Computed values

VRuLaSi₂ (#119); DFT-PBEsol; single-crystal elastic constant C13 102.2 GPa; single-crystal elastic constant C33 193.2 GPa; single-crystal elastic constant C44 40.41 GPa; largest single-site spin moment (m_max) 0.639 Bohr magnetons; polycrystalline Poisson's ratio ν (Hill average) 0.360; longitudinal sound velocity vl (polycrystalline) 5.319 km s⁻¹
Sn₅Al₆ (#167); DFT-r2SCAN; single-crystal elastic constant C13 29.52 GPa; single-crystal elastic constant C33 125.6 GPa; single-crystal elastic constant C44 33.14 GPa; polycrystalline Poisson's ratio ν (Hill average) 0.230; longitudinal sound velocity vl (polycrystalline) 4.805 km s⁻¹; aggregate shear-wave velocity VS 2.845 km s⁻¹
VNa₃Te₄ (#160); DFT-r2SCAN; single-crystal elastic constant C13 18.78 GPa; single-crystal elastic constant C33 20.55 GPa; single-crystal elastic constant C44 5.92 GPa; polycrystalline Poisson's ratio ν (Hill average) 0.435; longitudinal sound velocity vl (polycrystalline) 2.324 km s⁻¹; aggregate shear-wave velocity VS 0.789 km s⁻¹
Ga₄Co₃Mn (#123); DFT-PBEsol; single-crystal elastic constant C13 155.4 GPa; single-crystal elastic constant C33 195.2 GPa; single-crystal elastic constant C44 120.1 GPa; largest single-site spin moment (m_max) 2.391 Bohr magnetons; polycrystalline Poisson's ratio ν (Hill average) 0.306; longitudinal sound velocity vl (polycrystalline) 5.616 km s⁻¹